Computed values

Ti3V2Si3 (space group P6_3/mcm), -3% biaxial strain in the (10-10) plane by LDA → density of states within about 0.4 eV of the Fermi level 0.644 states/eV per atom
NbWMo2S8 (space group Imm2) by r²SCAN+SOC → density of states within about 0.4 eV of the Fermi level 0.208 states/eV per atom
Fe2SnSi (space group P-6m2), at 3 GPa by GGA-PBE → density of states within about 0.4 eV of the Fermi level 0.908 states/eV per atom, spin polarisation near the Fermi level -56.31 %, largest spin moment on one atom 1.217 μB
LiYZn6P5 (space group I4mm), at 0.5 GPa by LDA → density of states within about 0.4 eV of the Fermi level 0.233 states/eV per atom
Zr3CN2 (space group C2/m), on the lattice of Ti3CN2 by optB88-vdW → density of states within about 0.4 eV of the Fermi level 0.229 states/eV per atom
W2Mo2BP (space group P2_1), +1.5% uniaxial strain along [100], other dimensions held by optB86b-vdW → density of states within about 0.4 eV of the Fermi level 0.563 states/eV per atom
Li8VO6 (space group R-3), -1% biaxial strain in the (0001) plane by GGA-PBE (remark: doubtful) → density of states within about 0.4 eV of the Fermi level 0.234 states/eV per atom, spin polarisation near the Fermi level 99.26 %
Sc12MnCoTe4 (space group P-62m), at 2 GPa by GGA-PBEsol → density of states within about 0.4 eV of the Fermi level 1.001 states/eV per atom
Mo2Re2SSe7 (space group P3m1) by rev-vdW-DF2 → density of states within about 0.4 eV of the Fermi level 0.583 states/eV per atom
LiV2O4 (space group Fd-3m) by r²SCAN → density of states within about 0.4 eV of the Fermi level 0.346 states/eV per atom, spin polarisation near the Fermi level 94.60 %, largest spin moment on one atom 1.420 μB
Ti5Mo2C3N4 (space group Cm), +1.5% biaxial strain in the (001) plane by GGA-PBE → density of states within about 0.4 eV of the Fermi level 0.426 states/eV per atom
IrCoCu4Al6 (space group P2/m) by GGA-PBEsol → density of states within about 0.4 eV of the Fermi level 0.349 states/eV per atom